formula & symmetry & functional & remark & hole mass (harmonic mean over directions) [m_e] \\
\hline
scandium manganese titanium oxide Sc₂MnTiO₆ & #146 & DFT-LDA & doubtful & 3.673 \\